Simulation summary

* a-InGaZnO (In:Ga:Zn = 1:4:1), Ga atom (with a share of the trapped electrons; neighbours O at 1.96, 1.96 and 1.96 Å; nearest metal In at 2.67 Å; 1.53 Å from the defect) at an O vacancy with one H 2.0 Å away (charge -1; as H on metal; the missing O was bonded to 1 In and 2 Ga; the metals nearest to the vacant site are Ga at 1.5 Å, In at 1.6 Å, Ga at 2.3 Å, Ga at 3.3 Å and Zn at 3.6 Å): r²SCAN ΔSCF (remark: not checked against measurements; a learned potential made the glass; metals trap two of the electrons, and in HSE06 such forms are almost never as stable as charge +1; without the cell's charged background, about 0.2 eV higher per unit of positive charge) core-level Ga 2p binding-energy shift (relative to its element's mean in the defect-free film) 0.17 eV
* monoclinic Ga2O3, complex formed by a substitutional calcium impurity at the gallium site and a substitutional chlorine impurity at the oxygen site, charge 0, on the Ga site with 6 O at 1.94 to 2.07 Å and the O site with 3 Ga at 1.84 to 1.94 Å, atom: Ga with 3 O at 1.80 to 1.82 Å and 1 Cl at 2.24 Å, 2.2 Å from the defect: r²SCAN ΔSCF (remark: such values missed their lab check, which had only other elements) core-level Ga 2p binding-energy shift (relative to the same site in the perfect crystal) 0.71 eV, core-level Ga 2p binding-energy shift (relative to the mean over Ga's sites in the perfect crystal) 0.76 eV, initial-state part of the Ga 2p shift (relative to the same site in the perfect crystal) 0.85 eV, final-state (screening) part of the Ga 2p shift (relative to the same site in the perfect crystal) -0.14 eV
* a-GaZnO (Ga:Zn = 1:5), nearest metal to an H on metal at an O vacancy holding two H (charge +2): LAK ΔSCF on r²SCAN geometries (remark: not checked against measurements; a learned potential made the glass; without the cell's charged background, about 0.2 eV higher per unit of positive charge; some sites include a lasting rearrangement of the glass) core-level Ga 2p binding-energy shift (relative to its element's mean in the defect-free film, mean over 4 sites where that is Ga) 0.30 eV, core-level Ga 2p binding-energy shift (relative to its element's mean in the defect-free film, lowest of 4 sites where that is Ga) 0.14 eV, core-level Ga 2p binding-energy shift (relative to its element's mean in the defect-free film, highest of 4 sites where that is Ga) 0.44 eV
* SiO2/GaN(1-100) interface, Ga atom (bonded to 3 N at 1.97 to 2.07 Å and 1 Ga at 2.65 Å; 1.9 Å from the defect's centre; 4.5 Å into the GaN from the interface) (the higher in binding energy of 2 such) at an N vacancy (charge -1; 3.4 Å into the GaN from the interface) in a stack: HSE06 ΔSCF (remark: atoms' shifts narrowly missed their lab check; one small model of the interface) core-level Ga 2p binding-energy shift (relative to the same atom without the defect) -0.96 eV
* a-GaZnO (Ga:Zn = 5:1), Ga atom (with a share of the trapped electrons; neighbours O at 1.84, 1.91 and 2.00 Å; nearest metal Ga at 2.52 Å; 1.21 Å from the defect) at an O vacancy (charge 0; the missing O was bonded to 2 Ga and 1 Zn; nearest metals Ga at 1.2 Å, Ga at 1.6 Å, Zn at 2.5 Å, Ga at 3.1 Å and Ga at 3.3 Å): HSE06 ΔSCF on r²SCAN geometries (remark: not checked against measurements; a learned potential made the glass) core-level Ga 2p binding-energy shift (relative to its element's mean in the defect-free film) -0.37 eV
* a-InGaO (In:Ga = 1:5), Ga atom (with a share of the trapped electrons; neighbours O at 1.86, 1.91 and 1.98 Å; nearest metal Ga at 2.38 Å; 5.47 Å from the defect) at interstitial H (charge -1; as a hydroxyl; nearest metals Ga at 2.6 Å, Ga at 2.6 Å, Ga at 2.8 Å, Ga at 2.8 Å and In at 3.0 Å): HSE06 ΔSCF on r²SCAN geometries (remark: not checked against measurements; a learned potential made the glass; the structure isn't a minimum in HSE06; metals trap two of the electrons, and in HSE06 such forms are almost never as stable as charge +1; includes a lasting rearrangement of the glass; without the cell's charged background, about 0.2 eV higher per unit of positive charge) core-level Ga 2p binding-energy shift (relative to its element's mean in the defect-free film) -0.26 eV
* wurtzite GaN (P63mc), Os on Ga's site, charge +1, atom: Ga with 4 N at 1.93 to 1.98 Å, 3.2 Å from the defect: PBEsol ΔSCF on r²SCAN geometries (remark: such values missed their lab check, which had only other elements) core-level Ga 2p binding-energy shift (relative to the perfect crystal) 0.37 eV
* CuAu-I ordered InGaAs2, substitutional iridium impurity at the gallium site, In and Ga in alternate (001) planes (the real alloy is mostly random), charge +2, atom: Ga with 4 As at 2.46 to 2.56 Å, 4.2 Å from the defect: HSE06 ΔSCF on r²SCAN geometries (remark: such values missed their lab check, which had only other elements; one k-point can split like atoms by about 0.3 eV) core-level Ga 2p binding-energy shift (relative to the perfect crystal) 0.35 eV
* a-GaZnO (Ga:Zn = 1:2), metal with a share of the trapped electrons at an O vacancy holding one H (charge -1; with two electrons trapped on metals): r²SCAN ΔSCF (remark: not checked against measurements; a learned potential made the glass; without the cell's charged background, about 0.2 eV higher per unit of positive charge; some sites may ionize in a larger cell; some sites include a lasting rearrangement of the glass; most sites are probably less stable than at charge +1) core-level Ga 2p binding-energy shift (relative to its element's mean in the defect-free film, mean over 18 sites where that is Ga) -0.55 eV, core-level Ga 2p binding-energy shift (relative to its element's mean in the defect-free film, lowest of 18 sites where that is Ga) -1.09 eV, core-level Ga 2p binding-energy shift (relative to its element's mean in the defect-free film, highest of 18 sites where that is Ga) 0.10 eV, core-level Zn 2p binding-energy shift (relative to its element's mean in the defect-free film, mean over 25 sites where that is Zn) -0.09 eV, core-level Zn 2p binding-energy shift (relative to its element's mean in the defect-free film, lowest of 25 sites where that is Zn) -0.61 eV, core-level Zn 2p binding-energy shift (relative to its element's mean in the defect-free film, highest of 25 sites where that is Zn) 0.53 eV
* Al2O3-covered, gallium-terminated GaAs(001), Ga atom (bonded to 1 O at 1.85 Å and 2 As at 2.35 to 2.40 Å; 0.0 Å from the defect's centre; 1.1 Å into the GaAs from the interface) at a Ga dangling bond (backed by two As and one O) (charge +1; 1.1 Å into the GaAs from the interface) in a stack: r²SCAN ΔSCF on HSE06 geometries (remark: atoms' shifts narrowly missed their lab check; one small model of the interface) core-level Ga 2p binding-energy shift (relative to the same atom without the defect) 0.98 eV
* 4H-SiC (P63mc), complex formed by a substitutional gallium impurity at the silicon site and a missing carbon atom, 4H polytype, charge -1, on the C site with 4 Si at 1.89 Å and the Si site with 4 C at 1.89 to 1.90 Å, atom: Ga with 3 C at 1.99 to 2.08 Å, part of the defect: HSE06 ΔSCF on r²SCAN geometries (remark: such values missed their lab check, which had only other elements) core-level Ga 2p binding-energy shift (relative to Ga on Si's site at charge -1) 0.25 eV
* Ge-I, complex formed by substitutional gallium and substitutional nitrogen, at the measured lattice, charge 0, atom: Ga with 1 N at 2.18 Å and 3 Ge at 2.48 to 2.49 Å, part of the defect: r²SCAN ΔSCF (remark: such values missed their lab check, which had only other elements; one k-point can split like atoms by about 0.3 eV) core-level Ga 2p binding-energy shift (relative to Ga on Ge's site at charge -1) 0.80 eV, initial-state part of the Ga 2p shift (relative to Ga on Ge's site at charge -1) 0.62 eV, final-state (screening) part of the Ga 2p shift (relative to Ga on Ge's site at charge -1) 0.18 eV
* coherent epitaxial film of Al0.25Ga0.75N on the (0001) surface of GaN, Ga atom (bonded to 3 N at 1.97 to 2.08 Å and 1 Ga at 2.66 Å; 1.8 Å from the defect's centre; 6.1 Å into the GaN from the interface at the Ga face (0001) of GaN) at an N vacancy (charge -1; 6.2 Å into the GaN from the interface at the N face (000-1) of GaN) in a stack: r²SCAN ΔSCF on HSE06 geometries (remark: atoms' shifts narrowly missed their lab check; one small model of the interface; the alloy is an ordered stand-in) core-level Ga 2p binding-energy shift (relative to the same atom without the defect) -0.85 eV
* amorphous In-Ga oxide (In:Ga = 1:2), Ga atom (with a share of the trapped electrons; neighbours O at 1.87, 1.97 and 2.11 Å; nearest metal In at 2.64 Å; 1.78 Å from the defect) at an O vacancy (charge 0; the missing O was bonded to 2 In and 1 Ga; nearest metals In at 1.6 Å, Ga at 1.8 Å, In at 2.7 Å, Ga at 3.0 Å and Ga at 3.3 Å): r²SCAN ΔSCF (remark: not checked against measurements; a learned potential made the glass) core-level Ga 2p binding-energy shift (relative to its element's mean in the defect-free film) -0.13 eV
* a-InGaO (In:Ga = 1:1), Ga atom (neighbours O at 1.85, 1.86, 1.94 and 2.05 Å; H at 1.80 Å; nearest metal Ga at 2.91 Å; 1.6 Å from the defect) at an O vacancy holding one H (charge +1; as H on metal; the missing O was bonded to 1 In and 2 Ga; nearest metals Ga at 1.6 Å, In at 2.1 Å, Ga at 2.1 Å, In at 3.5 Å and Ga at 3.7 Å): HSE06 ΔSCF on r²SCAN geometries (remark: not checked against measurements; a learned potential made the glass; without the cell's charged background, about 0.2 eV higher per unit of positive charge) core-level Ga 2p binding-energy shift (relative to its element's mean in the defect-free film) 0.45 eV
* amorphous In-Ga-Zn oxide (In:Ga:Zn = 2:1:2), metal with a share of the trapped electrons at interstitial H (charge -1; with two electrons trapped on metals): r²SCAN ΔSCF (remark: not checked against measurements; a learned potential made the glass; without the cell's charged background, about 0.2 eV higher per unit of positive charge; some sites may ionize in a larger cell; most sites include a lasting rearrangement of the glass; most sites are probably less stable than at charge +1) core-level Ga 2p binding-energy shift (relative to its element's mean in the defect-free film, mean over 4 sites where that is Ga) -0.36 eV, core-level Ga 2p binding-energy shift (relative to its element's mean in the defect-free film, lowest of 4 sites where that is Ga) -0.74 eV, core-level Ga 2p binding-energy shift (relative to its element's mean in the defect-free film, highest of 4 sites where that is Ga) -0.15 eV
* amorphous In-Ga oxide (In:Ga = 3:1), nearest metal to an H on metal at an O vacancy holding one H (charge +1): HSE06 ΔSCF on r²SCAN geometries (remark: not checked against measurements; a learned potential made the glass; without the cell's charged background, about 0.2 eV higher per unit of positive charge; some sites aren't minima in HSE06; some sites include a lasting rearrangement of the glass) core-level Ga 2p binding-energy shift (relative to its element's mean in the defect-free film, mean over 10 sites where that is Ga) 0.18 eV, core-level Ga 2p binding-energy shift (relative to its element's mean in the defect-free film, lowest of 10 sites where that is Ga) -0.14 eV, core-level Ga 2p binding-energy shift (relative to its element's mean in the defect-free film, highest of 10 sites where that is Ga) 0.48 eV, core-level Ga 2p binding-energy shift (relative to its element's mean in the defect-free film, mean over the 7 sites where it's bonded to 3 O and 1 H) 0.18 eV, core-level Ga 2p binding-energy shift (relative to its element's mean in the defect-free film, mean over the 3 sites where it's bonded to 4 O and 1 H) 0.17 eV
* a-GaZnO (Ga:Zn = 1:1), Ga atom (with a share of the trapped electrons; neighbours O at 1.85, 1.87 and 1.94 Å; nearest metal Ga at 2.59 Å; 3.73 Å from the defect) at interstitial H (charge -1; as a hydroxyl; nearest metals Zn at 2.2 Å, Zn at 2.4 Å, Ga at 2.5 Å, Ga at 3.0 Å and Ga at 3.0 Å): LAK ΔSCF on r²SCAN geometries (remark: not checked against measurements; a learned potential made the glass; metals trap two of the electrons; includes a lasting rearrangement of the glass; without the cell's charged background, about 0.2 eV higher per unit of positive charge) core-level Ga 2p binding-energy shift (relative to its element's mean in the defect-free film) -0.31 eV
* Si3N4 on the polar faces of Al0.25Ga0.75N, Ga atom (bonded to 3 N at 2.01 to 2.03 Å; 1.8 Å from the defect's centre; 5.8 Å into the Al0.25Ga0.75N from the interface at the metal face (0001) of Al0.25Ga0.75N) at an N vacancy (charge 0; spin moment 1 μB; 5.8 Å into the Al0.25Ga0.75N from the interface at the N face (000-1) of Al0.25Ga0.75N) in a stack: HSE06 ΔSCF (remark: atoms' shifts narrowly missed their lab check; one small model of the interface; the mean of any spin-split line) core-level Ga 2p binding-energy shift (relative to the mean line inside the Al0.25Ga0.75N without the defect) -0.71 eV
* a-GaZnO (Ga:Zn = 2:1), Ga atom (with a share of the trapped electrons; neighbours O at 1.91, 1.92 and 1.94 Å; nearest metal Ga at 2.51 Å; 1.6 Å from the defect) at an O vacancy (charge 0; the missing O was bonded to 2 Ga and 1 Zn; nearest metals Ga at 1.5 Å, Ga at 1.6 Å, Zn at 3.3 Å, Ga at 3.3 Å and Ga at 3.5 Å): LAK ΔSCF on r²SCAN geometries (remark: not checked against measurements; a learned potential made the glass) core-level Ga 2p binding-energy shift (relative to its element's mean in the defect-free film) -0.32 eV
* Al2O3/GaN(0001) interface, Ga atom (bonded to 4 N at 1.84 to 1.98 Å; 3.1 Å from the defect's centre; 4.2 Å into the GaN from the interface at the N face (000-1) of GaN) at a Ga vacancy (charge -3; 4.2 Å into the GaN from the interface at the N face (000-1) of GaN) in a stack: r²SCAN ΔSCF on HSE06 geometries (remark: atoms' shifts narrowly missed their lab check; one small model of the interface; the glass has partly ordered) core-level Ga 2p binding-energy shift (relative to the mean line inside the GaN without the defect) -1.42 eV
* amorphous HfO2 on amorphous InGa3Zn2O8, Ga atom (bonded to 5 O at 1.84 to 2.08 Å; 2.5 Å from the defect's centre; 5.7 Å into the amorphous InGa3Zn2O8 from the other interface) at an O vacancy with added 2 H (charge +4; 6.2 Å into the amorphous InGa3Zn2O8 from the interface) in a stack: PBEsol ΔSCF on HSE06 geometries (remark: atoms' shifts narrowly missed their lab check; one small model of the interface; includes a wider rearrangement of the stack; atoms move off their sites; the passivant doesn't stay bonded at the defect) core-level Ga 2p binding-energy shift (relative to the mean line inside the amorphous InGa3Zn2O8 without the defect) 0.48 eV, initial-state part of the Ga 2p shift (relative to the mean line inside the amorphous InGa3Zn2O8 without the defect) 0.48 eV, final-state (screening) part of the Ga 2p shift (relative to the mean line inside the amorphous InGa3Zn2O8 without the defect) 0.00 eV
* amorphous In-Ga oxide (In:Ga = 2:1), Ga atom (with a share of the trapped electrons; neighbours O at 1.87, 1.91 and 1.93 Å; nearest metal In at 2.93 Å; 1.49 Å from the defect) at an O vacancy (charge 0; the missing O was bonded to 1 In and 2 Ga; nearest metals Ga at 1.5 Å, In at 2.1 Å, Ga at 2.1 Å, In at 3.0 Å and In at 3.5 Å): LAK ΔSCF on r²SCAN geometries (remark: not checked against measurements; a learned potential made the glass) core-level Ga 2p binding-energy shift (relative to its element's mean in the defect-free film) -0.62 eV
* a-InGaZnO (In:Ga:Zn = 4:1:1), Ga atom (neighbours O at 1.79, 1.86, 1.87 and 1.89 Å; nearest metal Ga at 2.91 Å), quenched, defect-free, sample ID 6: r²SCAN ΔSCF (remark: not checked against measurements; a learned potential made the glass) core-level Ga 2p binding-energy shift (relative to its element's mean in the defect-free film) 0.17 eV